Computed values

We ran PBEsol+DMFT on ZrTi5O6 (space group #189) and found that its largest long-lived d-shell local moment in the paramagnetic state is 0.030 μB, its largest instantaneous d-electron local moment is 1.458 μB and its quasiparticle mass renormalization is 1.206.
When Ga3PSb2 (space group #156) ([0001]–[11-20] shear strain: +1.5%) is calculated with OFR2, the electronic DOS in a window of about ±0.2 eV centered on the Fermi energy is 0.041 states/eV per atom.
We ran DD-r²SCANH on Cd2HgAsI3 (space group #6) and found that its calculated energy gap is 2.17 eV.
When HfSi3O8 (space group #71) is calculated with PBEsol, the enthalpy of formation is -2.87 eV per atom.